Computed values

Crystal, Space group, Theory, Reflectance at 450 nm [%], Reflectance at 550 nm [%], Reflectance at 633 nm [%], Reflectance at 650 nm [%]
CuIr3Rh2, "C2/c, No. 15", r2SCAN, 73, 77, 79, 79
Fe7Mn, "I4/mmm, No. 139", r2SCAN, 46, 49, 49, 49
GaPtMnTi, "F-43m, No. 216", r2SCAN, 49, 56, 53, 52
AlPdZr, "Cmcm, No. 63", r2SCAN, 47, 49, 55, 55
ZrSc2YAs4, "P2/m, No. 10", r2SCAN, 41, 41, 38, 37
Al12Cu7Y2, "P-3, No. 147", r2SCAN, 65, 67, 67, 67
CrCaAs2, "R-3m, No. 166", r2SCAN, 40, 39, 36, 35
InZrY2C, "P4/mmm, No. 123", r2SCAN, 52, 53, 51, 51
hafnium (Hf), "Fmm2, No. 42", r2SCAN, 52, 54, 52, 52
GaZn4La2Si3, "P-4m2, No. 115", r2SCAN, 57, 57, 56, 56
Al6AuCa, "P4/mmm, No. 123", r2SCAN, 61, 59, 52, 52
In3Au2Hf3, "P-62m, No. 189", r2SCAN, 52, 50, 60, 61
CuRh2Mo, "Pmmn, No. 59", r2SCAN, 64, 63, 62, 62
palladium(II) selenide (PdSe), "P4_2/mmc, No. 131", r2SCAN, 41, 47, 51, 51
Co3ScSi2, "P6/mmm, No. 191", r2SCAN, 47, 46, 49, 51
Y4NiAu3, Pmm2, r2SCAN, 48, 58, 58, 58
CrMo4W4, "Fmmm, No. 69", r2SCAN, 58, 58, 57, 57
B2 CoHf, "Pm-3m, No. 221", r2SCAN, 48, 42, 41, 41
Ag4Ca, "I4/m, No. 87", r2SCAN, 69, 75, 76, 76
Zn3Y2, "Immm, No. 71", r2SCAN, 44, 58, 66, 66
CuSn2, I4/mcm, r2SCAN, 80, 82, 81, 81
RuTaSc, "Cmcm, No. 63", r2SCAN, 53, 58, 58, 56
Zn3AuNi2Zr3, "P-62m, No. 189", r2SCAN, 55, 60, 61, 60
Zr4Hf, "Imma, No. 74", r2SCAN, 55, 55, 58, 58